Simulation summary

Ti3VAl2C2 (P3m1)
functional: DFT-r2SCAN
average interband contribution to Im(ε) in the 800–2500 nm range: 29

RuAu<sub>5</sub>Zn<sub>6</sub> (Cmmm, #65)
functional: DFT-r2SCAN
average interband contribution to Im(ε) in the 800–2500 nm range: 52

Hf<sub>5</sub>Al<sub>11</sub> (P4mm, #99)
functional: DFT-r2SCAN
average interband contribution to Im(ε) in the 800–2500 nm range: 40

CaW<sub>2</sub>Si<sub>2</sub>C (P4/mmm, #123)
functional: DFT-r2SCAN
average interband contribution to Im(ε) in the 800–2500 nm range: 21